With r²SCAN+D3(BJ)-ATM, we obtain for GaScLi₂S₄ [I4̄, no. 82] a lowest optical phonon at the zone centre (negative if imaginary) of 113.0 cm⁻¹, a mean electronic relative permittivity of 4.514, a long-wavelength refractive index (mean over directions) of 2.125 and a birefringence (extraordinary less ordinary index) of 0.065.

With r2SCAN, we obtain for ordered Sc₀.₅In₀.₅N [P3m1, no. 156] (uniaxial strain ε = -3% along [11̄00]) an energy relative to the unstrained cell of 6.090 meV/atom and a uniaxial stress, positive in tension of -4.119 GPa.

With r2SCAN, we obtain for Fe₄Cs₂Se₃S [Amm2, no. 38] (remark: without LO-TO splitting) a top optical phonon of 382 cm-1.

Calculations on BaAs2O4 [R-3m] with SevenNet-0+D3(BJ) (machine-learned potential) yield an energy of formation of -1.57 eV/atom.

Calculations on AgCNS [R3m] with HSE06 yield a calculated smallest direct gap of 3.764 eV.

With HSE06, we obtain for ZnRb₂GeSe₄ [I4̄2m, no. 121] (under biaxial strain of -2% in the (100) plane) a calculated smallest direct gap of 3.074 eV.

With PET-OMAD-S (machine-learned potential), we obtain for cristobalite-type PNO [I2₁2₁2₁, no. 24] (remark: without LO-TO splitting) a top optical phonon of 1248 cm-1.

Calculations on ZnCdSe2 [P4/mmm] with HSEsol yield a density of states within about 0.2 eV of the Fermi level of 0.195 states/eV per atom and a mean Fermi velocity of 3.446 10⁵ m/s.

Calculations on Ti3Mo [Cmcm] with HSE06 yield a calculated band gap of 0.00 eV.

Calculations on Mg3CdO4 [P4/nmm] with SOGGA yield an energy of formation of -2.22 eV/atom.

With PBEsol, we obtain for Sn7S5SeTe [R3m] an elastic constant C44 of 51.44 GPa, a Poisson's ratio (Hill average) of 0.267, a longitudinal speed of sound in a polycrystal of 4.203 km/s, a transverse speed of sound in a polycrystal of 2.370 km/s and an elastic Debye temperature of 268.5 K.

Calculations on Zn₂PbSrO₂S₂ [P3m1, no. 156] with r²SCAN+rVV10 (remark: doubtful) yield a hole mass (harmonic mean over directions) of 1.437 m_e.

Calculations on RbYSTe [R3m] with EV93 yield a hole mass (harmonic mean over directions) of 0.487 m_e.

Calculations on Al₂PtMo [P4/mmm, no. 123] (under biaxial strain of -1% in the (001) plane) with rev-vdW-DF2 yield a calculated band gap of 0.00 eV.

With r²SCAN0, we obtain for Cu2SnSSe2 [Cmc21] a calculated smallest direct gap of 1.344 eV.

With r2SCAN, we obtain for Ni3N [P6322] a lattice constant a of 4.573 Å, a lattice constant c of 4.240 Å, a density of 8.221 g/cm³ and a mean distance to the nearest neighbour of 1.865 Å. Measurements on Ni3N (P6322) find a = 4.622, c = 4.306 Å. Measurements on Ni3N (hexagonal, P6322) find a density of 7.66 g/cm³.

Calculations on WTi₂ [I4/mmm, no. 139] with PBEsol (remark: without LO-TO splitting) yield a top optical phonon of 276 cm-1.

With PBEsol, we obtain for Ir₇NiTa₄ [C2/m, no. 12] a bulk modulus of 319 GPa.

Calculations on W₂ZrS₅Se [Cm, no. 8] with rVV10 yield a lowest optical phonon at the zone centre (negative if imaginary) of 49.68 cm⁻¹.

With N12, we obtain for Bi2S2Te [C2/m] a mean electron mass of 0.18 m_e.

Calculations on IrRuMoO₆ [P3m1, no. 156] with HSE12s yield a net moment of 0.16 μB/atom.

Calculations on PtNiTi₂Ge₂ [P4̄m2, no. 115] with PET-OMAD-S (machine-learned potential) yield a shear modulus (Hill average) of 74.00 GPa, a Young's modulus (Hill average) of 191.1 GPa, a highest zone-centre vibration of the computed cell of 309.1 cm⁻¹, a Poisson's ratio (Hill average) of 0.291, a longitudinal speed of sound in a polycrystal of 5.413 km/s and a transverse speed of sound in a polycrystal of 2.939 km/s.

With r²SCAN+SOC, we obtain for Zn₅Au [P6̄2m, no. 189] (at p = 10 GPa) a density of states within about 0.2 eV of the Fermi level of 0.146 states/eV per atom.

With r2SCAN, we obtain for In₂AgNiPd [P3m1, no. 156] a volume of 18.1 Å³/atom.

Calculations on Ir₄Cu₃Ge₂ [P3̄m1, no. 164] (same cell size and shape as Cu₃Co₄Ge₂) with MS0 yield a density of states within about 0.2 eV of the Fermi level of 0.461 states/eV per atom.

With rVV10, we obtain for Li₂TeBr₆ [R3̄, no. 148] a hole mass (harmonic mean over directions) of 1.554 m_e, a shear modulus (Hill average) of 9.73 GPa, a Young's modulus (Hill average) of 24.82 GPa, an elastic constant C11 of 40.29 GPa, an elastic constant C12 of 12.62 GPa and an elastic constant C13 of 9.46 GPa.

Calculations on Sc₄ZnCdO₈ [F4̄3m, no. 216] with PBEsol yield a hole mass (harmonic mean over directions) of 0.922 m_e, a shear modulus (Hill average) of 64.73 GPa, a Young's modulus (Hill average) of 170.7 GPa, an elastic constant C11 of 219.6 GPa and an elastic constant C12 of 125.1 GPa.

With r2SCAN, we obtain for NaBO2 [I-42d] (remark: doubtful) a hole mass (harmonic mean over directions) of 1.703 m_e.

With r²SCAN+rVV10, we obtain for AlBN₂ [Pm, no. 6] (under biaxial strain of +3.6% in the (100) plane) (remark: without LO-TO splitting) a top optical phonon of 1434 cm-1.

Calculations on ZrAuInCl₆ [P3m1, no. 156] with LDA (remark: doubtful: it includes the strain energy of another functional's geometry) yield an energy of formation of -1.24 eV/atom.

Calculations on ordered Cd₀.₅Hg₀.₅S [I4̄2d, no. 122] (under biaxial strain of +1.5% in the (100) plane) with HSE06 yield a calculated band gap of 1.13 eV.

Calculations on Mo₃Nb₂Ta [Cmmm, no. 65] with mBEEF yield a density of states within about 0.2 eV of the Fermi level of 0.621 states/eV per atom.